1. hexagonal Ba3ZnRu2O9 (P63/mmc): r2SCAN meta-GGA single-crystal elastic constant C11 203 GPa, single-crystal elastic constant C12 87.4 GPa, single-crystal elastic constant C13 71.4 GPa, single-crystal elastic constant C33 222 GPa, single-crystal elastic constant C44 40.5 GPa
2. hexagonal VSn (P6/mmm): r2SCAN meta-GGA single-crystal elastic constant C11 178 GPa, single-crystal elastic constant C12 55.6 GPa, single-crystal elastic constant C13 29.7 GPa, single-crystal elastic constant C33 193 GPa, single-crystal elastic constant C44 64.9 GPa
3. rhombohedral Ba7Bi(BO3)6 (R-3): r2SCAN meta-GGA single-crystal elastic constant C11 87.5 GPa, single-crystal elastic constant C12 34.2 GPa, single-crystal elastic constant C13 52.9 GPa, single-crystal elastic constant C33 130 GPa, single-crystal elastic constant C44 31.7 GPa, single-crystal elastic constant C14 -5.8 GPa
4. tetragonal Rb2K4Co2O5 (P42/mnm): r²SCAN+U single-crystal elastic constant C11 57.4 GPa, single-crystal elastic constant C12 31.5 GPa, single-crystal elastic constant C13 28.5 GPa, single-crystal elastic constant C33 77.4 GPa, single-crystal elastic constant C44 3.4 GPa, single-crystal elastic constant C66 24.6 GPa